Computed values

BAs (F-43m) with Be on 6.25% of the B sites (2.3×10²¹ cm⁻³), periodic array of neutral dopants, at the undoped r2SCAN lattice, site symmetry -43m by DFT (r2SCAN) (remark: not checked against measurements) → avg. NN bond length at the Be atom 2.138 Å, magnitude of the Be off-centring from the lattice site 0.00 Å, average first-shell distance around the replaced atom in the undoped lattice 2.072 Å